{"formula": "K2TlNp2O7", "sg": "P-1", "xc": "r2SCAN+U", "largest magnetic moment from the spin density integrated over an atomic sphere [Bohr magnetons]": 1.65}